CaTiO$_3$ (space group Imma) by r²SCAN (remark: doubtful) => hole effective mass (harmonic mean over directions) 1.893 m_0
NaLaZr2O6 (space group Pmma), +1.2% biaxial strain in the (010) plane by r²SCAN => lattice parameter a 5.837 Å, unit-cell edge length b 8.091 Å, length of lattice vector c 5.799 Å, ρ 5.340 g/cm^3, average nearest-neighbor distance 2.148 Å, shortest O nearest-neighbour distance 2.023 Å